clean (0001) surface of cobalt in comparison with amorphous HfO2 bearing 6.7 OH per square nanometer, initial uptake of tetrakis(dimethylamido)hafnium after the inhibitor 3-hexyne (100 Pa; a full layer wherever it stays), partial pressure of the precursor: 10 Pa by transition-state theory on rev-vdW-DF2//r2SCAN+rVV10 (no better than guessing on published processes) (remark: this method missed its lab check on sticking probabilities; first steps on ideal surfaces, not a film's selectivity; one patch of a glass that a learned potential made; this approach missed its lab check on selectivity; uptake on Co(0001) is rough) → log10 of the uptake rate on Co(0001) over that on HfO2 (150 °C) -29.4, log10 of the uptake rate on Co(0001) over that on HfO2 (250 °C) -25.6, log10 of the uptake rate on Co(0001) over that on HfO2 (350 °C) -22.7